First-principles data

r2SCAN predicts that potassium tetrasilicate (space group P-1) has an elastic constant C44 of 17.0 GPa, an elastic constant C55 of 17.8 GPa, an elastic constant C66 of 16.7 GPa, an elastic constant C14 of 1.6 GPa, an elastic constant C15 of 1.9 GPa and an elastic constant C16 of -1.0 GPa.
r2SCAN gives Ta2Mn3Ge (space group P63/mmc) an elastic constant C11 of 340 GPa, an elastic constant C12 of 77.4 GPa, an elastic constant C13 of 103 GPa, an elastic constant C33 of 382 GPa and an elastic constant C44 of 104 GPa.
r2SCAN predicts that Cr3Te2S2 (space group C2/m) has an elastic constant C44 of 29.4 GPa, an elastic constant C55 of 20.3 GPa, an elastic constant C66 of 35.0 GPa, an elastic constant C15 of 0.5 GPa, an elastic constant C25 of 0.4 GPa and an elastic constant C35 of -5.8 GPa.
r²SCAN+U+rVV10 predicts that sodium hexachloromolybdate(III) (space group P-31c) has an elastic constant C11 of 34.2 GPa, an elastic constant C12 of 19.5 GPa, an elastic constant C13 of 17.5 GPa, an elastic constant C33 of 36.9 GPa, an elastic constant C44 of 11.3 GPa and an elastic constant C15 of 0.5 GPa.
r2SCAN gives Ti(PO4)F (space group C2/c) an elastic constant C11 of 283 GPa, an elastic constant C12 of 55.6 GPa, an elastic constant C13 of 91.2 GPa, an elastic constant C22 of 66.7 GPa, an elastic constant C23 of 12.1 GPa and an elastic constant C33 of 179 GPa.
r2SCAN gives Ca3La2Sb3O14 (space group C2/m) an elastic constant C44 of 75.8 GPa, an elastic constant C55 of 73.5 GPa, an elastic constant C66 of 78.1 GPa, an elastic constant C15 of 4.5 GPa, an elastic constant C25 of 9.0 GPa and an elastic constant C35 of -6.9 GPa.
r2SCAN gives L10 platinum manganese an elastic constant C11 of 310 GPa, an elastic constant C12 of 78.5 GPa, an elastic constant C13 of 146 GPa, an elastic constant C33 of 280 GPa, an elastic constant C44 of 122 GPa and an elastic constant C66 of 74.3 GPa.
r2SCAN predicts that SrCu2GaAl2 (space group Cmcm) has an elastic constant C11 of 120 GPa, an elastic constant C12 of 50.3 GPa, an elastic constant C13 of 33.0 GPa, an elastic constant C22 of 137 GPa, an elastic constant C23 of 59.1 GPa and an elastic constant C33 of 164 GPa.
r2SCAN predicts that La3Au4Al4 (space group Immm) has an elastic constant C11 of 116 GPa, an elastic constant C12 of 59.1 GPa, an elastic constant C13 of 67.8 GPa, an elastic constant C22 of 151 GPa, an elastic constant C23 of 74.2 GPa and an elastic constant C33 of 141 GPa.
r2SCAN gives Cu3(PO4)2·H2O (space group C2/c) an elastic constant C11 of 166 GPa, an elastic constant C12 of 78.0 GPa, an elastic constant C13 of 54.4 GPa, an elastic constant C22 of 285 GPa, an elastic constant C23 of 76.9 GPa and an elastic constant C33 of 137 GPa.
r2SCAN gives TiTa6C3S6 (space group C2/m) an elastic constant C11 of 286 GPa, an elastic constant C12 of 72.8 GPa, an elastic constant C13 of 61.5 GPa, an elastic constant C22 of 286 GPa, an elastic constant C23 of 59.8 GPa and an elastic constant C33 of 175 GPa.
r2SCAN predicts that CaRu2Zn2B (space group P4/mmm) has an elastic constant C11 of 291 GPa, an elastic constant C12 of 46.9 GPa, an elastic constant C13 of 65.9 GPa, an elastic constant C33 of 170 GPa, an elastic constant C44 of 33.7 GPa and an elastic constant C66 of 39.6 GPa.
r²SCAN+rVV10 gives C22H24N2O8 (space group P-1) an elastic constant C11 of 23.4 GPa, an elastic constant C12 of 10.3 GPa, an elastic constant C13 of 23.0 GPa, an elastic constant C22 of 14.0 GPa, an elastic constant C23 of 7.6 GPa and an elastic constant C33 of 53.2 GPa.
r²SCAN+rVV10 gives GeSbS (space group Pnna) an elastic constant C44 of 4.8 GPa, an elastic constant C55 of 6.2 GPa and an elastic constant C66 of 35.3 GPa.
r2SCAN gives PrTm3S6 (space group P21/m) an elastic constant C46 of -0.9 GPa.
r²SCAN+U gives CoP2O7 (space group P-1) an elastic constant C24 of 2.6 GPa, an elastic constant C25 of 19.8 GPa, an elastic constant C26 of -11.2 GPa, an elastic constant C34 of 9.8 GPa, an elastic constant C35 of -12.3 GPa and an elastic constant C36 of -20.5 GPa.
r2SCAN gives Ni8Pt (space group I4/mmm) an elastic constant C11 of 386 GPa, an elastic constant C12 of 108 GPa, an elastic constant C13 of 179 GPa, an elastic constant C33 of 315 GPa, an elastic constant C44 of 137 GPa and an elastic constant C66 of 68.2 GPa.
r²SCAN+rVV10 gives La8As3Se5 (space group R-3m) an elastic constant C11 of 126 GPa, an elastic constant C12 of 38.7 GPa, an elastic constant C13 of 56.7 GPa, an elastic constant C33 of 105 GPa, an elastic constant C44 of 61.4 GPa and an elastic constant C14 of -25.7 GPa.
r2SCAN gives Ti4TaPd3 (space group Pmmm) an elastic constant C44 of 62.6 GPa, an elastic constant C55 of 49.3 GPa and an elastic constant C66 of 77.6 GPa.
r2SCAN predicts that MgRu2Si (space group Cmcm) has an elastic constant C44 of 113 GPa, an elastic constant C55 of 118 GPa and an elastic constant C66 of 85.1 GPa.
r²SCAN+U gives eldfellite-type NaV(SO4)2 an elastic constant C44 of 29.8 GPa, an elastic constant C55 of 22.1 GPa, an elastic constant C66 of 35.4 GPa, an elastic constant C15 of -12.3 GPa, an elastic constant C25 of -10.8 GPa and an elastic constant C35 of -7.7 GPa.
r²SCAN+rVV10 gives C26H30Cl2F2N4O2Pd (space group P-1) an elastic constant C45 of 3.5 GPa, an elastic constant C46 of -1.1 GPa and an elastic constant C56 of -0.7 GPa.
r²SCAN+U predicts that NiRuF6 (space group R-3) has an elastic constant C11 of 70.8 GPa, an elastic constant C12 of 5.4 GPa, an elastic constant C13 of 37.0 GPa, an elastic constant C33 of 103 GPa, an elastic constant C44 of 49.4 GPa and an elastic constant C14 of -21.6 GPa.
r2SCAN gives antiperovskite Yb3PbO an elastic constant C11 of 129 GPa, an elastic constant C12 of 35.0 GPa and an elastic constant C44 of 50.4 GPa.
r²SCAN+rVV10 gives C14H11N3O2 (space group P-1) an elastic constant C44 of 6.1 GPa, an elastic constant C55 of 3.3 GPa, an elastic constant C66 of 4.2 GPa, an elastic constant C14 of -0.1 GPa, an elastic constant C15 of 1.1 GPa and an elastic constant C16 of 0.3 GPa.
r²SCAN+rVV10 predicts that SrY6Te8 (space group Fm-3m) has an elastic constant C11 of 142 GPa, an elastic constant C12 of 14.6 GPa and an elastic constant C44 of 21.0 GPa.
r2SCAN gives SrYAgS3 (space group C2/m) an elastic constant C44 of 34.9 GPa, an elastic constant C55 of 28.3 GPa, an elastic constant C66 of 25.6 GPa, an elastic constant C15 of 0.8 GPa, an elastic constant C25 of -1.1 GPa and an elastic constant C35 of -1.2 GPa.
r²SCAN+rVV10 gives Ba2Sb3 (space group P21/c) an elastic constant C11 of 58.0 GPa, an elastic constant C12 of 20.3 GPa, an elastic constant C13 of 20.5 GPa, an elastic constant C22 of 60.0 GPa, an elastic constant C23 of 18.6 GPa and an elastic constant C33 of 54.4 GPa.
r2SCAN gives RbC4N5 (space group P21/c) an elastic constant C44 of 3.4 GPa, an elastic constant C55 of 8.6 GPa, an elastic constant C66 of 4.1 GPa, an elastic constant C15 of 8.4 GPa, an elastic constant C25 of 1.7 GPa and an elastic constant C35 of 4.0 GPa.
r²SCAN+rVV10 gives NiVSe4 (space group Cm) an elastic constant C11 of 43.0 GPa, an elastic constant C12 of 29.5 GPa, an elastic constant C13 of 30.6 GPa, an elastic constant C22 of 114 GPa, an elastic constant C23 of 22.3 GPa and an elastic constant C33 of 89.5 GPa.
r2SCAN predicts that ordered PdGe0.25Si0.75 (space group Pm) has an elastic constant C46 of -0.4 GPa.
r2SCAN predicts that HoMo6Se8 (space group R-3) has an elastic constant C11 of 111 GPa, an elastic constant C12 of 48.9 GPa, an elastic constant C13 of 58.5 GPa, an elastic constant C33 of 212 GPa, an elastic constant C44 of 47.2 GPa and an elastic constant C14 of 13.3 GPa.